We ran transition-state theory on rev-vdW-DF2//r2SCAN+rVV10 on tricarbonyl(trimethylenemethane)ruthenium adsorbed on a full inhibitor layer of acetic acid (bound by AcOH → C2H3O2* + ½ H2; 7.6 per nm²), less one molecule per cell, on bare (0001) face of ruthenium (10 Pa gas pressure, 1.57 nm² cell) (remark: not checked against measurements; the inhibitors move aside, over an unknown barrier; with estimated vibrations) and found that its log₁₀ of the equilibrium fractional surface coverage of the undissociated molecule at 250 °C, reactions excluded is -11.4.
We ran transition-state theory on optB88-vdW//r2SCAN+rVV10 on B2H6 adsorbed on methylated a-SiO2 slab modeling SiOCH, bearing 2.8 Si-CH3 groups and 1.4 OH groups per nm² (10 Pa gas pressure, 1.45 nm² cell) (remark: not checked against measurements; one patch of a glass that a learned potential made; the slab may have a lower form) and found that its log₁₀ of the equilibrium fractional surface coverage of the undissociated molecule at 250 °C, reactions excluded is -5.9.
When HfCl4 adsorbed on a full inhibitor layer of bis(dimethylamino)dimethylsilane (bound by SiMe2(NMe2)2 → SiC4H12N* + C2H6N*; 1.1 per nm²), less one molecule per cell, on clean (100)-oriented TiN surface (10 Pa gas pressure, 1.78 nm² cell) is calculated with transition-state theory on rev-vdW-DF2//r2SCAN+rVV10 (remark: not checked against measurements; with estimated vibrations), the log₁₀ of the equilibrium fractional surface coverage of the undissociated molecule at 250 °C, reactions excluded is 0.0.
When (cyclopentadienyl)tris(dimethylamido)hafnium adsorbed on amorphous MoO3 with an OH density of 4.1 nm⁻², as a model of native Mo oxide (10 Pa gas pressure, 1.46 nm² cell) is calculated with transition-state theory on r2SCAN+rVV10 (remark: not checked against measurements; an electron probably moves on adsorption; one patch of a glass that a learned potential made), the log₁₀ of the equilibrium fractional surface coverage of the undissociated molecule at 250 °C, reactions excluded is -3.4.
We ran transition-state theory on optB88-vdW//r2SCAN+rVV10 on bis(tert-butylimido)bis(dimethylamido)molybdenum adsorbed on a full inhibitor layer of aniline (bound by aniline + OH* → C6H6N* + H2O; 4.5 per nm²), less one molecule per cell, on a-Al2O3 (7.2 OH/nm²) (10 Pa gas pressure, 1.11 nm² cell) (remark: not checked against measurements; crowded by its periodic images; one patch of a glass that a learned potential made; the slab has a lower form; with estimated vibrations) and found that its log₁₀ of the equilibrium fractional surface coverage of the undissociated molecule at 250 °C, reactions excluded is -5.7.
We ran transition-state theory on rev-vdW-DF2//r2SCAN+rVV10 on trimethylgallium adsorbed on bare Mo(110) (1.12 nm² cell, gas at 10 Pa) (remark: this method missed its lab check on desorption; a lower, reacted state exists) and found that its log₁₀ of the equilibrium fractional surface coverage of the undissociated molecule at 250 °C, reactions excluded is -0.1.
When tricarbonyl(2,3-dimethylbutadiene)ruthenium adsorbed on a full inhibitor layer of aniline (bound by aniline → C6H6N* + ½ H2; 5.4 per nm²), less one molecule per cell, on bare (111) face of copper (10 Pa gas pressure, 1.48 nm² cell) is calculated with transition-state theory on rev-vdW-DF2//r2SCAN+rVV10 (remark: not checked against measurements; with estimated vibrations), the log₁₀ of the equilibrium fractional surface coverage of the undissociated molecule at 250 °C, reactions excluded is -11.1.
When (2,4-dimethylpentadienyl)(ethylcyclopentadienyl)ruthenium adsorbed on a full inhibitor layer of acetic acid (bound by AcOH + NH2* → C2H3O2* + NH3; 4.3 per nm²) on amorphous Si3N4, surface groups: 4.3 NH2/nm² + 4.3 NH/nm² (10 Pa gas pressure, 1.16 nm² cell) is calculated with transition-state theory on optB88-vdW//r2SCAN+rVV10 (remark: not checked against measurements; one patch of a glass that a learned potential made; the slab has a lower form; with estimated vibrations), the log₁₀ of the equilibrium fractional surface coverage of the undissociated molecule at 250 °C, reactions excluded is -4.3.
When SiH2I2 adsorbed on bare (110) face of tungsten (10 Pa gas pressure, 1.13 nm² cell) is calculated with transition-state theory on rev-vdW-DF2//r2SCAN+rVV10 (remark: this method missed its lab check on desorption; a lower, reacted state exists), the log₁₀ of the equilibrium fractional surface coverage of the undissociated molecule at 250 °C, reactions excluded is 0.0.
We ran transition-state theory on HSE06-D3(BJ)//r2SCAN+rVV10 on tetrakis(tert-butoxo)hafnium adsorbed on a full inhibitor layer of aniline (bound by aniline + OH* → C6H6N* + H2O; 4.2 per nm²) on amorphous HfO2 with 6.7 OH per nm² (1.19 nm² cell, gas at 10 Pa) (remark: not checked against measurements; crowded by its periodic images; one patch of a glass that a learned potential made; with estimated vibrations) and found that its log₁₀ of the equilibrium fractional surface coverage of the undissociated molecule at 250 °C, reactions excluded is -7.4.